Calculated properties

Calculations on MgSbSe₂Br (space group C2/m) with HSE06 yield a mean electron mass of 0.33 m_e. Calculations on Y2Ir3Zn (space group R-3m) with PBEsol+U yield a density of states within about 0.4 eV of the Fermi level of 0.742 states/eV per atom. With LDA, we obtain for Mo₄VGe₃ (space group C2/c) a density of states within about 0.4 eV of the Fermi level of 0.634 states/eV per atom. Calculations on TiSe₂O₆ (space group P2₁/c) with MS2 yield a calculated band gap of 2.94 eV. With MVS, we obtain for the (010) facet of AgCsSe₄ (space group P2₁2₁2₁) (8.9-Å-thick slab) (remark: doubtful: the cell's symmetry or starting geometry may have kept it from a lower structure) an electron affinity of 3.92 eV. Calculations on TlKI₂ (space group R3̄m) with r2SCAN yield a volume of 44.4 Å³/atom. Calculations on the (010) facet of Zn₆Ni₅Ir (space group Cmmm) (12.2-Å-thick slab) with r2SCAN yield a calculated band gap of 0.00 eV. With EAM (force field), we obtain for Ni₂Co₇ (space group P3̄1m) a bulk modulus of 208 GPa.